Calculations on one He atom in InGaZnO₄ with an amorphous structure (at one cell's lowest site, centred 2.2 Å from the nearest atom of the undisturbed glass, closest contact He to O 2.32 Å) with r2SCAN+rVV10 (remark: not checked against measurements; a learned potential made the glass) yield a solution energy (from the free gas, negative if bound) of 0.34 eV and a zero-point correction to the solution energy of 0.05 eV.
With r2SCAN+rVV10, we obtain for the reaction O-H* + Si(NCO)4 → O-Si(NCO)3* + HNCO on amorphous SiO2 with 4.1 OH per nm² (1.45 nm² cell) (remark: one patch of a glass that a learned potential made; the slab has a lower form) a Bader charge of the reacting Si atom at the transition state of 3.31 e and a Bader charge of the reacting N atom at the transition state of -1.65 e.